formula	symmetry	case	functional	remark	result
ScBi2SbTe6	Pm	sheet, 2 layers	MGGAC	doubtful	ionization energy 5.71 eV
NbMo3S3Se5	Cm, no. 8	-	MN15-L	doubtful: the average over energy may be far from the value at the Fermi level itself, and can even change the other way	density of states within about 0.4 eV of the Fermi level 0.316 states/eV per atom
chalcopyrite AgGaSe2	I-42d, no. 122	Fe replacing Ga, 10% Fe-doped	r2SCAN meta-GGA	-	net spin moment of the cell 5 μB; largest spin moment on one atom 3.673 μB
SrLaAsSe	R3m, no. 160	P replacing Se, site fraction 1/7	DFT (PBEsol)	doubtful	net spin moment of the cell 0.242 μB; largest spin moment on one atom 0.028 μB
YNb2Pd9	I4/mmm, no. 139	-	HISS	-	density of states within about 0.4 eV of the Fermi level 0.268 states/eV per atom
La2STe2	Cmc21	Se substituting for Te (10-fold site), 1 in 12	PET-OMat-S+D3(BJ) (machine-learned potential)	-	substitution energy -0.66 eV
YScAg4	Cmmm	-	r2SCAN+rVV10	-	computed band gap 0.00 eV
Y2Au2ZnHg2	Cm	-	HSE12	-	volume 21.7 Å³ per atom
VPt3Zn2(101)	P4/mmm, no. 123	10.7 Å thick film	HSE06 hybrid DFT	-	computed band gap 0.00 eV
CuTi2Bi3	P-4m2, no. 115	neutral Cu on the Bi site (8-fold site), calculated in a cell of 24 atoms	rMS-RPBEl	-	density of states within about 0.4 eV of the Fermi level 0.803 states/eV per atom
NbPtSi(110)	Pnma, no. 62	6.6 Å thick film	MACE-MPA-0 (machine-learned potential)	-	surface energy 2.03 J/m²
Ti2MnTe6	-	neutral Ti vacancy in a sheet, calculated in a cell of 27 atoms	DFT (PBEsol)	-	density of states within about 0.4 eV of the Fermi level 0.567 states/eV per atom; spin polarisation near the Fermi level -10.80 %; net spin moment of the cell 7.109 μB; largest spin moment on one atom 2.776 μB
CrIr5	Amm2, no. 38	-	r2SCAN meta-GGA	-	lowest optical phonon at the zone centre (negative if imaginary) 74.33 cm⁻¹
CoSn2	I4/mcm	-	HSE03	-	density of states within about 0.4 eV of the Fermi level 0.352 states/eV per atom
CaMg5Ga2	Immm, no. 71	-	DFT (PBEsol)	-	density of states within about 0.4 eV of the Fermi level 0.387 states/eV per atom
TiSnSe2Te2	P2/m, no. 10	2D slab, 1L nanosheet	DFT-LDA	-	work function 5.48 eV